Computed values

r2SCAN meta-GGA run on GdRhZn (Pnma) (remark: metallic, and in good metals electrons carry most of the heat) finished: bulk over shear modulus = 3.40, longitudinal sound speed = 3.94 km/s, transverse sound speed = 1.81 km/s, mean sound speed = 2.04 km/s, Debye temperature = 228 K, minimum lattice thermal conductivity = 0.59 W/(m K)
r2SCAN+rVV10 run on GST124 (Pbam) finished: mean electron effective mass = 0.31 m_e